PBEsol + Kubo-Greenwood run on amorphous Rh65O35, melt-quenched, atoms at rest (remark: the same calculation in r2SCAN missed its lab check on glasses; a learned potential made the glass) finished: residual resistivity = 142 μΩ cm
r2SCAN + Kubo-Greenwood on PBEsol geometries run on ditungsten nitride (I41/amd, no. 141), O randomly substituted for N, 3.1 per 100 lattice sites, or 9% of the N sites, atoms at rest, averaged over directions (remark: not checked against measurements) finished: residual resistivity = 29.3 μΩ cm, residual resistivity per defect concentration = 9.4 μΩ cm per % of sites
LDA + Kubo-Greenwood on PBEsol geometries run on Ta48Si12N40 with an amorphous structure, melt-quenched, atoms at rest (remark: the same calculation in r2SCAN missed its lab check on glasses; a learned potential made the glass) finished: residual resistivity = 255 μΩ cm
LDA + Kubo-Greenwood on PBEsol geometries run on Al3Ir (P63/mmc, no. 194), site-exchange disorder, long-range order parameter 0.00, where 1 is ordered and 0 random, atoms at rest, averaged over directions (remark: not checked against measurements; the perfect host distorts too; the lattice partly rebuilt itself on relaxing; a cell changed shape, which a film might not allow; not fully relaxed) finished: residual resistivity = 194 μΩ cm
LDA + Kubo-Greenwood on PBEsol geometries run on Ta2Si (I4/mcm), randomly placed Si vacancies, 6.2 per 100 lattice sites, or 19% of the Si sites, atoms at rest, averaged over directions (remark: not checked against measurements; may be somewhat high, as the method gives the perfect crystal a resistivity too; spin-orbit coupling, which is left out, would probably raise it) finished: residual resistivity = 99.1 μΩ cm, residual resistivity per defect concentration = 16 μΩ cm per % of sites
LDA + Kubo-Greenwood on PBEsol geometries run on amorphous W5Si3, melt-quenched, atoms at rest (remark: the same calculation in r2SCAN missed its lab check on glasses; a learned potential made the glass) finished: residual resistivity = 164 μΩ cm
PBEsol + Kubo-Greenwood run on tungsten (Im-3m, no. 229), Si randomly substituted for W, 3.0 per 100 lattice sites, atoms at rest, averaged over directions (remark: not checked against measurements; spin-orbit coupling, which is left out, would probably raise it) finished: residual resistivity = 22.6 μΩ cm, residual resistivity per defect concentration = 7.5 μΩ cm per % of sites
r2SCAN + Kubo-Greenwood on PBEsol geometries run on IrAl (Pm-3m, no. 221), Cu randomly substituted for Al, 6.1 per 100 lattice sites, or 12% of the Al sites, atoms at rest, averaged over directions (remark: not checked against measurements; the extrapolation to zero broadening is over 20% unsure; spin-orbit coupling, which is left out, would probably raise it) finished: residual resistivity = 42.0 μΩ cm, residual resistivity per defect concentration = 6.8 μΩ cm per % of sites
LDA + Kubo-Greenwood on PBEsol geometries run on molybdenum (Im-3m, no. 229), N atoms randomly occupying interstitial sites, 12.0 per 100 lattice sites, atoms at rest, averaged over directions (remark: not checked against measurements) finished: residual resistivity = 58.5 μΩ cm, residual resistivity per defect concentration = 4.9 μΩ cm per % of sites
LDA + Kubo-Greenwood on PBEsol geometries run on RhSi (Pnma), randomly placed Rh vacancies, 6.0 per 100 lattice sites, or 12% of the Rh sites, atoms at rest, averaged over directions (remark: not checked against measurements; the true value may be far higher, owing to localization; the host has few or slow carriers, so it may be off severalfold) finished: residual resistivity = 311 μΩ cm, residual resistivity per defect concentration = 52 μΩ cm per % of sites
PBEsol + Kubo-Greenwood run on Al6Re (Cmcm, no. 63), site-exchange disorder, long-range order parameter 0.75, where 1 is ordered and 0 random, atoms at rest, averaged over directions (remark: not checked against measurements; the perfect host distorts too) finished: residual resistivity = 162 μΩ cm
PBEsol + Kubo-Greenwood run on ruthenium aluminide (Pm-3m, no. 221), random distribution of ruthenium vacancies, 6.1 per 100 lattice sites, or 12% of the Ru sites, atoms at rest, averaged over directions (remark: not checked against measurements) finished: residual resistivity = 41.8 μΩ cm, residual resistivity per defect concentration = 6.8 μΩ cm per % of sites
LDA + Kubo-Greenwood on PBEsol geometries run on cobalt disilicide (Fm-3m, no. 225), P randomly substituted for Si, 12.1 per 100 lattice sites, or 18% of the Si sites, atoms at rest, averaged over directions (remark: not checked against measurements; the extrapolation to zero broadening is over 20% unsure) finished: residual resistivity = 10.4 μΩ cm, residual resistivity per defect concentration = 0.86 μΩ cm per % of sites
r2SCAN + Kubo-Greenwood on PBEsol geometries run on WC (P-6m2), randomly placed O atoms on C sites, 11.8 per 100 lattice sites, or 24% of the C sites, atoms at rest, averaged over directions (remark: not checked against measurements) finished: residual resistivity = 72.7 μΩ cm, residual resistivity per defect concentration = 6.2 μΩ cm per % of sites
PBEsol + Kubo-Greenwood run on NiSi (Pnma), randomly placed P atoms on Si sites, 6.2 per 100 lattice sites, or 12% of the Si sites, atoms at rest, averaged over directions (remark: not checked against measurements; the extrapolation to zero broadening is over 20% unsure) finished: residual resistivity = 13.3 μΩ cm, residual resistivity per defect concentration = 2.1 μΩ cm per % of sites
r2SCAN + Kubo-Greenwood on PBEsol geometries run on NiSi2 (Fm-3m), randomly placed interstitial O atoms, 5.8 per 100 lattice sites, atoms at rest, averaged over directions (remark: not checked against measurements; not fully relaxed) finished: residual resistivity = 138 μΩ cm, residual resistivity per defect concentration = 24 μΩ cm per % of sites